DFT results

| Formula | Symmetry | System | Theory | Remark | Result |
|---|---|---|---|---|---|
| Ba5Bi2OTe | P4/mmm | - | DFT (r2SCAN) | - | bulk modulus 33 GPa |
| WTi<sub>4</sub> intermetallic | #12 | - | GAM | doubtful: it includes the strain energy of another functional's geometry | energy of formation 0.09 eV per atom |
| Mo<sub>4</sub>Cu<sub>3</sub>Ni<sub>3</sub> intermetallic | #156 | - | MACE-MPA-0 (machine-learned potential) | without LO-TO splitting | top optical phonon 218 cm⁻¹ |
| Bi2Sb2STe5 | P2/m | +1.5% biaxial strain in the (001) plane | PBEsol+D3(BJ) | - | calculated band gap 0.00 eV |
| TiGeO<sub>4</sub> | #82 | - | optB86b-vdW | doubtful: it includes the strain energy of another functional's geometry | energy of formation -2.41 eV per atom |
| CuSnZn<sub>2</sub>O<sub>4</sub> (copper tin zinc oxide) | #10 | - | PBEsol+D3(BJ) | doubtful: it includes the strain energy of another functional's geometry | energy of formation -1.16 eV per atom |
| Cd<sub>2</sub>HgZnTe<sub>4</sub> (cadmium mercury zinc telluride) | #8 | strained +4.5% in shear between [001] and [010] | DFT-PBEsol | doubtful: the gap is so narrow that the bands may be inverted | mean electron mass 0.03 electron masses |
| ScHfN (scandium hafnium nitride) | #187 | P = 7.5 GPa | OFR2 | - | density of states within about 0.2 eV of the Fermi level 0.350 states/eV per atom |
| MgCuF6 | C2/m | - | DFT-PBEsol | - | energy of formation -1.82 eV per atom |
| Co<sub>2</sub>Pd<sub>3</sub>Ni<sub>2</sub> intermetallic | #160 | - | DFT-PBEsol | - | calculated band gap 0.00 eV |
| HfZr2Pd4As4 | Pm | +2.25% uniaxial strain along [001] | DFT-PBEsol | - | calculated band gap 0.00 eV |
| NaBaVF<sub>6</sub> (sodium barium vanadium fluoride) | #149 | under biaxial strain of -0.5% in the (0001) plane | TASK | - | largest spin moment on one atom 1.970 μB |
| Na4ZnSb2 | R-3m | - | PET-MAD-S 1.6+D3(BJ) (machine-learned potential) | - | energy of formation -0.47 eV per atom |
| CoAuCuIn<sub>3</sub> intermetallic | #164 | - | MACE-MPA-0 (machine-learned potential) | - | shear modulus (Hill average) 20.91 GPa; Young's modulus (Hill average) 57.34 GPa; elastic constant C11 91.59 GPa; elastic constant C12 67.55 GPa; elastic constant C13 55.38 GPa; elastic constant C33 132.6 GPa |
| Ba7Sb3N2 | I4/mmm | - | PET-OMat-S (machine-learned potential) | - | volume 36.3 Å³ per atom |
| tantalum disulfide | #160 | P = 6 GPa | HSE12s | - | calculated band gap 0.00 eV |